compound  symmetry  theory  result  observed
CdKLiO2  P2_1/c  r2SCAN+rVV10  density 4.41 g/cm³; energy above competing phases 27 meV/atom; cohesive energy 3.42 eV/atom  -
indium monotelluride (InTe)  C2/m  r2SCAN+rVV10  energy of formation -0.41 eV per atom  InTe (I4/mcm): formation enthalpy = -0.373 eV/atom (298 K)